Calculated properties

Compound; System; Theory; Remark; Result
ferroelectric orthorhombic (Pca2_1) Hf₀.₅Zr₀.₅O₂ (001) film sandwiched between short-circuited VO₂-terminated SrVO₃(001) electrodes; 8 cation planes thick, ordered alloy, cubic perovskite SrVO3 strained to fit the film, abrupt single-domain model, polarization counted from cubic fluorite; RPBE on r²SCAN+rVV10 geometries; "the same calculation in r2SCAN+rVV10 missed its lab check; the electrode is strained by up to 6.8%; an electrode reconstructed; sensitive to spin; includes any change in the interface's bonding"; change in electron Schottky barrier height on polarization reversal (P away from minus toward the electrode) -0.07 eV
short-circuited TiN(111)/Al₀.₆₇Sc₀.₃₃N(0001)/TiN(111) capacitor with a wurtzite film and Ti-terminated electrodes; 8 cation planes thick, ordered alloy with zigzag chains of the rarer cation, rock-salt TiN strained to fit the film, single domain, with 1/3 N added for each outermost cation at its top interface, at the top electrode; PBEsol with a finer k-mesh on r²SCAN+rVV10 geometries; "the same calculation in r2SCAN+rVV10 missed its lab check; the electrode is strained by up to 5.6%; an interface reacted; carriers spilled into the film in r2SCAN+rVV10, so barriers and fields reflect a pinned band edge, not the interface; includes any change in the interface's bonding"; change in electron Schottky barrier height on polarization reversal (P away from minus toward the electrode) -1.77 eV
parallel-plate capacitor of wurtzite-type Al₀.₈₆Sc₀.₁₄N(0001) with both Mo(111) plates grounded; thickness 8 cation layers, zigzag-chain ordering of the minority cation, bcc-Mo strained to the film's in-plane lattice, single domain, abrupt interfaces; r²SCAN+rVV10; "this method missed its lab check; the electrode is strained by up to 5.8%; includes any change in the interface's bonding"; "change in electron Schottky barrier height on polarization reversal (P away from minus toward the electrode) 0.24 eV; n-type Schottky barrier shift for P away from the electrode relative to P toward it, rescaled to a thick ferroelectric layer 0.24 eV; effective charge-screening length l_eff 0.009 Å"
parallel-plate capacitor of wurtzite-type AlN(0001) with both Mo(110) plates grounded; thickness 10 cation planes, bcc-Mo strained in plane to the ferroelectric, atomically sharp interfaces, monodomain; LDA on r²SCAN+rVV10 geometries; "the same calculation in r2SCAN+rVV10 missed its lab check; includes any change in the interface's bonding"; change in electron Schottky barrier height on polarization reversal (P away from minus toward the electrode) -0.59 eV
a shorted capacitor of wurtzite Al0.67Sc0.33N (0001) between Mo(110) electrodes; 6 cation planes thick, ordered alloy with zigzag chains of the rarer cation, bcc Mo strained to fit the film, abrupt single-domain model; PBEsol on r²SCAN+rVV10 geometries; "the same calculation in r2SCAN+rVV10 missed its lab check; the film is so thin that its interfaces distort its middle; includes any change in the interface's bonding"; change in electron Schottky barrier height on polarization reversal (P away from minus toward the electrode) -0.47 eV
shorted ferroelectric capacitor with P4mm BaTiO₃(001) meeting the terminal Ir plane of IrAl(001) at both interfaces; 17 cation layers, BaO-terminated, CsCl-type IrAl strained to match the film, abrupt interfaces, single domain; LDA on r²SCAN+rVV10 geometries; "the same calculation in r2SCAN+rVV10 missed its lab check; the electrode is strained by up to 6.2%; carriers spilled into the film in r2SCAN+rVV10, so barriers and fields reflect a pinned band edge, not the interface; includes any change in the interface's bonding"; change in electron Schottky barrier height on polarization reversal (P away from minus toward the electrode) -0.76 eV
tetragonal KNbO₃(001) thin film (space group P4mm) with palladium (001) top and bottom electrodes shorted together; 17 cation planes thick, ending in NbO2, fcc Pd strained to fit the film, abrupt single-domain model; r²SCAN+rVV10; "this method missed its lab check; sensitive to the k-mesh; carriers spilled into the film in r2SCAN+rVV10, so barriers and fields reflect a pinned band edge, not the interface; includes any change in the interface's bonding"; "change in electron Schottky barrier height on polarization reversal (P away from minus toward the electrode) 0.39 eV; n-type Schottky barrier shift for P away from the electrode relative to P toward it, rescaled to a thick ferroelectric layer 0.49 eV; effective charge-screening length l_eff 0.058 Å"
parallel-plate capacitor of wurtzite-type Al₀.₆₇Sc₀.₃₃N(0001) with both Al(111) plates grounded; 8 cation planes thick, ordered alloy with zigzag chains of the rarer cation, fcc Al strained to fit the film, abrupt single-domain model, with 1 N added for each outermost cation at its top interface, at the bottom electrode; PBEsol with a finer k-mesh on r²SCAN+rVV10 geometries; "the same calculation in r2SCAN+rVV10 missed its lab check; an electrode reconstructed; a band edge is near the Fermi level in r2SCAN+rVV10, so carriers may spill into the film; includes any change in the interface's bonding"; change in electron Schottky barrier height on polarization reversal (P away from minus toward the electrode) -0.27 eV
polar Pca2_1 Hf₀.₅Zr₀.₅O₂(001) slab between the Ti faces of two TiN(111) electrodes shorted together; 6-cation-layer ordered-alloy film, NaCl-type TiN coherently strained to it, single domain, atomically abrupt interfaces, cubic fluorite as the polarization reference; r²SCAN+rVV10; "this method missed its lab check; the film is so thin that its interfaces distort its middle; includes any change in the interface's bonding"; "change in electron Schottky barrier height on polarization reversal (P away from minus toward the electrode) 0.35 eV; n-type Schottky barrier shift for P away from the electrode relative to P toward it, rescaled to a thick ferroelectric layer 0.44 eV; effective charge-screening length l_eff 0.036 Å"
a shorted capacitor of wurtzite Al0.67Sc0.33N (0001) on Pt(111) and under Ti-ended TiN(111); 8 cation planes thick, ordered alloy with zigzag chains of the rarer cation, fcc Pt and rock-salt TiN strained to fit the film, abrupt single-domain model, at the top electrode; PBEsol with a finer k-mesh on r²SCAN+rVV10 geometries; "the same calculation in r2SCAN+rVV10 missed its lab check; the top electrode is strained by up to 5.6%; includes any change in the interface's bonding"; change in electron Schottky barrier height on polarization reversal (P away from minus toward the electrode) -0.93 eV
a shorted capacitor of polar (Pca21) ZrO2 (001) between VO2-ended SrVO3(001) electrodes; 8 cation planes thick, cubic perovskite SrVO3 strained to fit the film, abrupt single-domain model, polarization counted from cubic fluorite; RPBE on r²SCAN+rVV10 geometries; "the same calculation in r2SCAN+rVV10 missed its lab check; the electrode is strained by up to 6.3%; an electrode reconstructed; sensitive to spin; includes any change in the interface's bonding"; change in electron Schottky barrier height on polarization reversal (P away from minus toward the electrode) -1.04 eV
parallel-plate capacitor of wurtzite-type Al₀.₆₇Sc₀.₃₃N(0001) with both Pt(111) plates grounded; 8 cation planes thick, ordered alloy with zigzag chains of the rarer cation, fcc Pt strained to fit the film, abrupt single-domain model, with 1/3 N added for each outermost cation at its top interface, at the bottom electrode; LDA on r²SCAN+rVV10 geometries; "the same calculation in r2SCAN+rVV10 missed its lab check; includes any change in the interface's bonding"; change in electron Schottky barrier height on polarization reversal (P away from minus toward the electrode) -0.28 eV
orthorhombic (Pca2_1) Hf₀.₅Zr₀.₅O₂(001) ferroelectric capacitor with W(111) electrodes at zero bias; 8 cation layers thick, ordered alloy, bcc W strained to match the film, abrupt interfaces, single domain, polarization referenced to cubic fluorite; TASK on r²SCAN+rVV10 geometries; "the same calculation in r2SCAN+rVV10 missed its lab check; the electrode is strained by up to 6.7%; includes any change in the interface's bonding"; change in electron Schottky barrier height on polarization reversal (P away from minus toward the electrode) -0.71 eV
a shorted capacitor of wurtzite GaN (0001) between Al(111) electrodes; 8 cation planes thick, fcc Al strained to fit the film, single domain; LDA on r²SCAN+rVV10 geometries; "the same calculation in r2SCAN+rVV10 missed its lab check; an electrode reconstructed; an interface reacted; sensitive to the k-mesh; includes any change in the interface's bonding"; change in electron Schottky barrier height on polarization reversal (P away from minus toward the electrode) -0.13 eV
polar Pca2_1 HfO₂(001) slab between the N faces of two NbN(111) electrodes shorted together; monodomain film of 8 cation layers, rocksalt NbN electrodes strained to the film lattice, sharp interfaces, P relative to cubic fluorite; r²SCAN+rVV10; "this method missed its lab check; an electrode reconstructed; includes any change in the interface's bonding"; "change in electron Schottky barrier height on polarization reversal (P away from minus toward the electrode) -1.03 eV; n-type Schottky barrier shift for P away from the electrode relative to P toward it, rescaled to a thick ferroelectric layer -0.83 eV; effective charge-screening length l_eff -0.067 Å"
orthorhombic (Pca2_1) Hf₀.₅Zr₀.₅O₂(001) ferroelectric capacitor with Mo(110) electrodes at zero bias; 8-cation-layer monodomain film, cation-ordered, biaxially strained by -2%, sharp interfaces, bcc Mo electrodes strained to the film lattice, P referenced to cubic fluorite; PBEsol on r²SCAN+rVV10 geometries; "the same calculation in r2SCAN+rVV10 missed its lab check; includes any change in the interface's bonding"; change in electron Schottky barrier height on polarization reversal (P away from minus toward the electrode) -0.07 eV